Task: estimate the DFT (PBE) result for a sheet of VSn2S6 (remark: doubtful).
Answer: work function 5.86 eV

Q: What does DFT (PBE) give for a sheet of TaTe2?
A: The work function is 4.44 eV.

Q: What does DFT (PBEsol) give for a free-standing 2D crystal of WReO6 (isotropic in-plane strain of -1%) (remark: doubtful)?
A: The work function is 6.67 eV.

Q: What does rVV10 give for a sheet of Ti2S3Se?
A: The work function is 5.71 eV.

Q: What does PW91+SOC give for a free-standing 2D crystal of MoReS4 (isotropic in-plane strain of -0.8%)?
A: The work function is 4.60 eV.

Q: What does DFT (PBEsol) give for a free-standing 2D crystal of HfSnSe4 (lattice fixed to that of HfSnS4)?
A: The work function is 5.74 eV.

Task: estimate the DFT-LDA result for a free-standing 2D crystal of ordered PtS0.5Te0.5 (remark: doubtful).
Answer: work function 4.81 eV

Task: estimate the WC result for a sheet of FePTe3 (+4% uniaxial strain in its plane, at right angles to a shortest lattice vector) (remark: doubtful).
Answer: work function 4.72 eV

Q: What does revPBE give for a sheet of NiSe (+1% biaxial strain in its plane)?
A: The work function is 4.52 eV.

Q: What does DFT-LDA give for a sheet of VTeSe (remark: doubtful)?
A: The work function is 5.10 eV.

Task: estimate the DFT (PBE) result for a free-standing 2D crystal of ordered Ta2Se0.5Te0.5 (uniaxial strain of +2.25% in the sheet plane, transverse to the shortest primitive vector) (remark: doubtful).
Answer: work function 3.83 eV

Q: What does DFT (PBE) give for a free-standing 2D crystal of TiSnS4?
A: The work function is 6.23 eV.

Q: What does DFT (PBE) give for a free-standing 2D crystal of TiSnSe4 (isotropic in-plane strain of +3.2%)?
A: The work function is 5.90 eV.

Q: What does DFT (PBEsol) give for a free-standing 2D crystal of ScGeGaTe4 (lattice fixed to that of ScGeSbTe4) (remark: doubtful)?
A: The work function is 5.33 eV.

Q: What does DFT (PBE) give for a sheet of Pt3Te2?
A: The work function is 3.92 eV.

Q: What does DFT (r2SCAN) give for a free-standing 2D crystal of HfTe2 (remark: doubtful)?
A: The work function is 4.75 eV.

Q: What does SCAN give for a sheet of W4Te3S5 (+0.75% biaxial strain in its plane) (remark: doubtful)?
A: The work function is 5.25 eV.

Task: estimate the DFT (PBE) result for a free-standing 2D crystal of GeBiGaTe4 (lattice fixed to that of GeBiSbTe4) (remark: doubtful).
Answer: work function 5.09 eV

Task: estimate the DFT (r2SCAN) result for a free-standing 2D crystal of ReSSe.
Answer: work function 4.59 eV

Task: estimate the DFT (PBE) result for a free-standing 2D crystal of Ti2ZrSe6.
Answer: work function 5.31 eV

Task: estimate the DFT (r2SCAN) result for a sheet of NbSe2 (+2.4% biaxial strain in its plane).
Answer: work function 5.76 eV

Q: What does DFT (PBEsol) give for a free-standing 2D crystal of NbS2 (uniaxial strain of -3% in the sheet plane, transverse to the shortest primitive vector)?
A: The work function is 6.05 eV.

Q: What does DFT (r2SCAN) give for a free-standing 2D crystal of TaS2?
A: The work function is 5.12 eV.

Q: What does DFT (PBEsol) give for a free-standing 2D crystal of Mo3Nb2VS12?
A: The work function is 6.03 eV.

Q: What does DFT (PBE) give for a free-standing 2D crystal of HfTe5 (isotropic in-plane strain of +1.5%)?
A: The work function is 4.56 eV.

Task: estimate the DFT (PBE) result for a sheet of MoTe2 (+2% uniaxial strain in its plane, at right angles to a shortest lattice vector).
Answer: work function 4.47 eV

Q: What does DFT (r2SCAN) give for a sheet of WReS3Se (remark: doubtful)?
A: The work function is 3.78 eV.

Q: What does MS2 give for a sheet of Mn2VSbS5 (remark: doubtful)?
A: The work function is 5.73 eV.

Task: estimate the DFT (PBEsol) result for a free-standing 2D crystal of NiClI (isotropic in-plane strain of +0.5%) (remark: doubtful).
Answer: work function 5.90 eV

Task: estimate the rVV10 result for a sheet of NbWS2Te2 (+1% biaxial strain in its plane) (remark: doubtful).
Answer: work function 4.94 eV

Task: estimate the HSE03 result for a free-standing 2D crystal of WPtS2Se2 (remark: doubtful: this k-mesh is coarse for a metal).
Answer: work function 5.17 eV

Task: estimate the DFT-LDA result for a free-standing 2D crystal of TaSe2 (uniaxially strained by -1.5% along a shortest lattice vector).
Answer: work function 5.63 eV